Simulation summary

- amorphous oxide with a metal composition of In:Ga:Zn = 3:1:1, O atom (bonded to 2 In and 1 Zn; 2.99 Å from the defect) at an O vacancy with one H 4.0 Å away (charge -1; as H on metal; the missing O was bonded to 2 In and 2 Zn; the metals nearest to the vacant site are Ga at 1.6 Å, In at 1.6 Å, Zn at 2.1 Å, Ga at 3.2 Å and Zn at 3.4 Å): HSE06 on r2SCAN geometries (remark: such values missed their lab check; a learned potential made the glass; it may ionize in a larger cell; metals trap two of the electrons, and in HSE06 such forms are almost never as stable as charge +1; the sign means little, as η is near 1) ¹⁷O quadrupolar coupling constant C_Q 3.40 MHz
- B diffusion along the Σ5 (001) twist grain boundary in bcc W: RPBE (remark: the same calculation in r2SCAN missed its lab check) relative energy of substitutional B, referenced to the most stable B state there 1.79 eV, energy of interstitial B above the most favourable B configuration there 0.00 eV
- Co substituting for Al at the Σ5 (310)[001] symmetric tilt grain boundary in L1_2-Al$_{3}$Sc, Al substitutional site, 1.2 Å off the boundary plane, 1 solute/1.06 nm²: r²SCAN (remark: not checked against measurements) solute segregation energy, referenced to a substitutional site in bulk Al$_{3}$Sc (negative values favour segregation) -0.36 eV
- Ta_1 on monolayer MoTe$_{2}$: HSE06//r2SCAN+rVV10 (remark: the same calculation in r2SCAN+rVV10 missed its lab check on barriers; the adatom is metastable, as it's lower once it enters or rearranges the surface; it may sink or react before it hops; the program warned about an electronic state) hopping diffusion barrier E$_{hop}$ along the lowest-barrier direction 0.655 eV
- atomic Cl adsorbed on Al-terminated Al3Ta(110) precovered with 8.6 Cl per nm², 1.4 nm² cell: rev-vdW-DF2 (remark: the surface itself rearranges; an adsorbed state may be short-lived; the layer has a lower arrangement that the search missed; may include a further rebuilding of the surface) minimum adsorbate–surface Cl–Al distance 2.19 Å
- Si3H8 adsorbed on Si-terminated TaSi2(10-12) precovered with 15.7 F per nm², 1.53 nm² cell: r2SCAN+rVV10//rev-vdW-DF2 (remark: the same calculation in rev-vdW-DF2 missed its lab check on clean surfaces; the surface itself rearranges; the layer rearranges into a lower form than its reference; an adsorbed state may be short-lived; it may split as it lands; the layer has a lower arrangement that the search missed; the search may have missed a lower arrangement of the layer; may include a further rebuilding of the surface) adsorption energy (negative values indicate binding) -0.53 eV
- N3≡Ga• dangling bond near the SiO$_{2}$/Al$_{0.25}$Ga$_{0.75}$N polar-face interfaces, 0.6 Å into the Al0.25Ga0.75N from interface 1, the metal face, (0001), of Al0.25Ga0.75N against SiO2, total charge 0, reaction: Ga-H + H′2 → Ga-H′ + HH′: HISS (remark: one path at one site in one model; not checked against measurements) reaction energy 0.00 eV
- amorphous indium-zinc oxide (5:1 In:Zn), In atom (neighbours O at 2.01, 2.03, 2.24 and 2.43 Å; nearest metal In at 2.99 Å; 3.12 Å from the defect) with the most spin in its sphere at an O vacancy holding one H (charge 0; as H on metal; the missing O was bonded to 3 In; nearest metals In at 2.1 Å, In at 2.1 Å, In at 2.2 Å, In at 3.1 Å and Zn at 3.5 Å): r²SCAN (remark: not checked against measurements; a learned potential made the glass; the structure isn't a minimum in HSE06; it may ionize in a larger cell; this method's Ga and In couplings were 30 to 70% too small in two measured radicals; the isotropic part lacks core polarization; this form is never the stable one in HSE06) isotropic hyperfine constant A$_{iso}$ of ¹¹⁵In 2755 MHz, principal hyperfine parameter A$_{ii}$ of ¹¹⁵In (smallest in magnitude) 2668 MHz, A$_{mid}$(¹¹⁵In) (hyperfine principal value of intermediate magnitude) 2672 MHz, ¹¹⁵In hyperfine coupling tensor principal component (largest in magnitude) 2924 MHz
- amorphous Ga-Zn oxide (Ga:Zn = 1:5), O atom (bonded to 1 Ga and 2 Zn; 3.94 Å from the defect) at interstitial H (charge -1; as a hydroxyl; nearest metals Ga at 2.3 Å, Zn at 2.6 Å, Zn at 2.7 Å, Ga at 2.7 Å and Ga at 3.4 Å): HSE06 on r2SCAN geometries (remark: such values missed their lab check; a learned potential made the glass; metals trap two of the electrons, and in HSE06 such forms are almost never as stable as charge +1) ¹⁷O quadrupolar coupling constant C_Q 4.85 MHz
- hydroxylated β-Ga$_{2}$O$_{3}$ substrate, (010) face, OH site density 5.8 nm^-2 (terminal) and 5.8 nm^-2 (bridging), reaction OH* + H2O2 → OOH* + H2O (surface group's replacement), periodic surface cell, 1.37 nm²: transition-state theory on HSE06-D3(BJ)//r2SCAN+rVV10 (remark: not checked against measurements; the products lie above the transition state) decadic logarithm of the rate per available site in 1/s, from the gas phase over the barrier, at 1 Torr and 300 °C 4.9, decadic logarithm of the rate per available site in 1/s, from the gas phase over the barrier, at 1 Torr and 400 °C 4.3, log10[k(100 °C)/s⁻¹], starting from the adsorbed state 7.8, log10[k(200 °C)/s⁻¹], starting from the adsorbed state 8.8, log10[k(300 °C)/s⁻¹], starting from the adsorbed state 9.4, log10[k(400 °C)/s⁻¹], starting from the adsorbed state 9.9
- wurtzite AlN in P63mc, C on N's site next to Li on Al's site, charge -1, atom: C with 3 Al at 1.93 Å and 1 Li at 2.49 Å, part of the defect: HSE06 ΔSCF on r2SCAN geometries (remark: such values missed their lab check) C 1s BE shift referenced to the carbon-on-nitrogen defect with charge -1 2.85 eV
- monoclinic HfO2 in P21/c, Sc on Hf's site next to interstitial Cu, charge -1, spin 1/2, about C1 symmetry, nucleus: O with 4 Hf at 2.12 to 2.30 Å, 2.9 Å from the atom with the most spin: HSE (remark: this charge is never the stable one) isotropic hyperfine interaction with the oxygen-17 nucleus -14.9 MHz, anisotropic part b of the ¹⁷O hyperfine interaction (A∥ = a$_{iso}$ + 2b) -7.50 MHz, nuclear quadrupole coupling constant of ¹⁷O -0.45 MHz, EFG asymmetry (V$_{xx}$ − V$_{yy}$)/V$_{zz}$ 0.50, Voronoi atomic spin population ρ 0.068 electrons, s-orbital spin population in the atom's PAW sphere 0.002 electrons
- interstitial C at the coincidence interface of Si-terminated CoSi2(111) with bcc Ta(110), interfacial solute density of one atom per 1.22 nm², 5:8 surface cells in coincidence at 24.7°, tantalum layer strained by 0.5% and -1.5%: GGA-PBEsol (remark: not checked against measurements; an idealized interface, with no sites tried inside the Ta; it's nearly two separate defects in one place) segregation energy from its most stable form, which pushes one Co off its site into an interstice, in bulk CoSi2 (negative if bound) (most stable site) -2.87 eV
- Ta$_{2}$O$_{5}$ with an amorphous structure, reaction Ta-O + H2S → Ta-SH + H-O of one molecule with one Ta-O bond, site selected as typical, Ta–O distance 2.02 Å, first shell of 6 O for the attacked Ta and 2 Ta for the leaving O, Ta–O–Ta = 167°: r2SCAN+rVV10 (remark: a learned potential made the glass; other bonds change too; the attacked bond doesn't fully break) zero-point energy correction to the reaction energy (relative to the free gas and the empty glass) 0.17 eV
- gaseous SnCl2(OEt), name: dichloro(ethoxo)tin: binary-encounter-Bethe (BEB) theory on G0W0 levels//ωB97X-D3(BJ) (remark: not checked against measurements) k$_{ion}$ (Maxwellian electrons, k$_{BT}$ = 2 eV) 3.7e-16 m³/s, k$_{ion}$ (Maxwellian electrons, k$_{BT}$ = 3 eV) 3.4e-15 m³/s, k$_{ion}$ (Maxwellian electrons, k$_{BT}$ = 5 eV) 2.4e-14 m³/s, k$_{ion}$ (Maxwellian electrons, k$_{BT}$ = 10 eV) 1.3e-13 m³/s
- 4H-SiC in P6$_{3}$mc, defect pair of a sulfur atom occupying a carbon lattice site and a vanadium atom occupying a silicon lattice site, 4H polytype, charge +3, on the C site with 4 Si at 1.89 Å and the Si site with 4 C at 1.88 to 1.89 Å, atom: S with 3 Si at 2.20 Å and 1 V at 2.47 Å, part of the defect: HSE06 ΔSCF on r2SCAN geometries (remark: such values missed their lab check, which had only other elements) S 2p BE shift referenced to the sulfur-on-carbon defect with charge +2 -0.08 eV
- amorphous indium-gallium oxide (1:2 In:Ga), Ga atom (bonded to 4 O at 1.83 to 1.94 Å), defect-free, melt-quenched sample 5: r²SCAN (remark: such values missed their lab check; a learned potential made the glass) C_Q(⁷¹Ga) -20.9 MHz, electric-field-gradient (EFG) asymmetry η 0.88
- amorphous SiO2 with 4.1 OH per nm², reaction O-H* + O-Ti(OEt)3* → (O)2Ti(OEt)2* + EtOH (later ligand exchange; following O-H* + Ti(OEt)4 → O-Ti(OEt)3* + EtOH; the grafted Ti is bonded to one O of the surface), 1.45 nm² cell: HSE06-D3(BJ)//r2SCAN+rVV10 with a ωB97M-V cluster correction (remark: not checked against measurements; may be largely strain; one patch of a glass that a learned potential made) energy of the separated products relative to the initial state 1.11 eV, reaction energy with the products still adsorbed 0.11 eV, ΔE for desorption of the volatile product 1.00 eV
- CH$_{3}$CC* on Al-terminated Ni$_{2}$Al$_{3}$(10$\bar{1}$1): rev-vdW-DF2 (remark: this method missed its lab check) formation energy relative to CH$_{4}$(g) and H$_{2}$(g) 3.07 eV
- tetragonal SrTiO3 in I4/mcm, Mo on Ti's site, charge -1, spin 3/2, about C4h symmetry: r2SCAN on HSE06 geometries (remark: some of the distortion may be the host's own) total net spin on molybdenum atoms 1.65 electrons, total net spin on oxygen atoms 0.34 electrons, total net spin on strontium atoms 0.04 electrons, total net spin on titanium atoms 0.96 electrons
- (0001)-oriented β-Si$_{3}$N$_{4}$ with 6.0 NH$_{2}$ and 6.0 NH surface species per nm², band of the Si-N stretch of NH bonded to Ru and Si (one mode per cell) at the reacting site after the step N-H* + RuCp2 → N-Ru(C5H5)* + CpH, supercell cross-section 1.5 nm²: GGA-PBEsol (remark: not checked against measurements; the product may have lower forms; rough, from few k-points) absolute IR intensity A per cell (E ∥ surface, both directions summed) 2.8 km/mol
- MgO in Fm-3m, vacancy of Mg, net spin 2 μB at charge 0 and 1 μB at charge -1: r²SCAN (remark: less sure for a partly filled level; from an extrapolated curve; such values missed their lab check) energy released on relaxing charge state 0 from the equilibrium geometry of charge state -1 to its own 0.49 eV, Huang-Rhys parameter for charge state 0, from the relaxed geometry of charge state -1 6.0
- vacant As site close to the coherent, pseudomorphic Al$_{0.25}$Ga$_{0.75}$As/GaAs(001) interface, d = 3.5 Å from interface 1 into GaAs, NN: 4 Ga: HSE (remark: one site in one model; the defect moves or rebonds away from this site) total spin magnetization in charge state -2 1 μ_B, smallest Ga-Ga interatomic distance across the vacant site (charge state -2) 2.47 Å, max. Hirshfeld spin per atom (Ga, q = -2) 0.19 μ_B
- amorphous oxide with a metal composition of In:Ga:Zn = 10:1:1, O atom (bonded to 3 In and 1 Zn; 3.61 Å from the defect) at interstitial H (charge +1; as a hydroxyl; nearest metals In at 2.6 Å, In at 2.6 Å, Zn at 2.7 Å, In at 2.8 Å and In at 3.3 Å): HSE06 on r2SCAN geometries (remark: such values missed their lab check; a learned potential made the glass) ¹⁷O quadrupolar coupling constant C_Q 4.21 MHz